Crystal & Space group & System & Functional & Remark & Result & lab value \\
\hline
Ti$_3$Hf$_2$C$_2$N$_3$ & R3m & $\mathrm{W_{Hf}}$ center (site 1 of 2), 1 out of 8 & r2SCAN+SOC & - & D(E) averaged from about 0.4 eV below to about 0.4 eV above E$_F$ 0.315 states/eV per atom & - \\
WSiC$_2$ & R3m & $\mathrm{V_{Si}}^{×}$ center, 28 atoms per supercell & PBEsol & - & D(E) averaged from about 0.4 eV below to about 0.4 eV above E$_F$ 0.378 states/eV per atom & - \\
PbCd$_4$S$_5$(010) surface & C2/m & 7.8 Å thick film & PBE0@PBE & - & calculated E$_{gap}$ 2.29 eV & - \\
GaAlO$_3$(100) surface & Pmn2$_1$ & 10.7 Å thick film & PBE+D3(BJ) & doubtful: the cells may differ in a second way, such as a distortion that only some of them made, so their differences needn't come from the stated change & electron affinity 4.39 eV & - \\
Mg$_4$ZnO$_5$ & R$\bar{3}$m & $\mathrm{V_{Zn}}^{×}$ center, 40 atoms per supercell & LDA & - & total spin moment per cell 1.992 μB; maximum site-projected spin moment 0.252 μB & - \\
thorium(110) surface & Fm$\bar{3}$m & 10.5 Å thick film & PBEsol & - & vacuum work function 3.18 eV & Th (Fm-3m): work function = 3.4 eV (Richardson-Dushman fit, thermionic emission) \\
Bi$_2$Sb$_2$Te$_5$Se & P1 & - & PBEsol & - & calculated largest eigenvalue gap in the neighborhood of the Fermi level 0.422 eV; calculated energy separation between the highest filled and lowest empty states 0.422 eV & - \\
Ta2NbC3 & P-3m1 & P substituting for C (next to 3 Nb and 3 Ta), 1 in 12 & r²SCAN & - & D(E) averaged from about 0.4 eV below to about 0.4 eV above E$_F$ 0.325 states/eV per atom & - \\
KH & Fm-3m & - & PBEsol & - & polycrystalline shear modulus in the Voigt-Reuss-Hill approximation 11.12 GPa; Young's modulus (Voigt–Reuss–Hill average) 26.68 GPa; single-crystal elastic constant C11 32.09 GPa; single-crystal elastic constant C12 6.13 GPa; single-crystal elastic constant C44 10.03 GPa; Poisson's ratio from the Hill-averaged bulk and shear moduli 0.199 & - \\
In$_2$AlSb$_3$(100) surface & I$\bar{4}$m2 & 4.5 Å thick film & r²SCAN & - & electron affinity 3.73 eV & - \\
hafnium orthosilicate & F$\bar{4}$3m & - & PBEsol & - & calculated E$_g$^dir 4.865 eV & - \\
AuAlGa & F$\bar{4}$3m & - & PET-MAD-S 1.6 (machine-learned potential) & - & polycrystalline shear modulus in the Voigt-Reuss-Hill approximation 27.60 GPa; Young's modulus (Voigt–Reuss–Hill average) 75.71 GPa; single-crystal elastic constant C11 119.3 GPa; single-crystal elastic constant C12 87.60 GPa; single-crystal elastic constant C44 40.00 GPa; Poisson's ratio from the Hill-averaged bulk and shear moduli 0.371 & - \\